{"compound": "amorphous In-Ga oxide (In:Ga = 2:1)", "system": "O atom (bonded to 3 In and 1 Ga; to 3 In without the defect; 3.44 Å from the defect) at an O vacancy (charge 0; the missing O was bonded to 2 In and 2 Ga; nearest metals In at 1.7 Å, Ga at 1.7 Å, In at 2.1 Å, Ga at 2.9 Å and Ga at 3.6 Å)", "method": "r²SCAN", "remark": "such values missed their lab check; a learned potential made the glass; includes a lasting rearrangement of the glass", "electric quadrupole coupling constant C_Q of the O-17 nucleus [MHz]": 3.76, "quadrupolar asymmetry": 0.52}